Calculations on amorphous Sn–Ge–Te–Se (11 at.% Sn, 24 at.% Ge, 27 at.% Te and 38 at.% Se) with r2SCAN+rVV10 (remark: a learned potential made the glass) yield a harmonic specific heat at 100 K of 0.196 J/(g K), a harmonic specific heat at 150 K of 0.226 J/(g K), a harmonic specific heat at 200 K of 0.241 J/(g K), a harmonic specific heat at 250 K of 0.248 J/(g K), a harmonic specific heat at 300 K of 0.252 J/(g K) and a harmonic specific heat at 400 K of 0.257 J/(g K).